Calculated properties

The (11-2) surface of Hf4NiGe4 (C2/m) (no spin) was studied in r²SCAN, where its workfunction equals 4.40 eV. A (11-22)-oriented surface of BiCo2O6 (P-31m, No. 162) was studied in r2SCAN+rVV10, where its workfunction equals 6.17 eV. Within r²SCAN, a (01-12)-oriented surface of MgNiSb2 (P-3m1, No. 164) (spin polarization neglected) is found to have a workfunction of 4.19 eV. The (100) surface of Ni5Ir4 (I4/mmm) was studied in r²SCAN, where its workfunction equals 4.64 eV. Within r²SCAN, a (102)-oriented surface of GaPt3 (P4/mbm, No. 127) is found to have a workfunction of 4.99 eV. The (110) surface of Ti2Sn3 (Cmce) was studied in r²SCAN, where its workfunction equals 3.91 eV. A (010)-oriented surface of NbSn2 (Fddd, No. 70) was studied in r²SCAN, where its workfunction equals 4.07 eV. The (131) surface of HfGe2 (Cmcm) was studied in r²SCAN, where its workfunction equals 4.40 eV.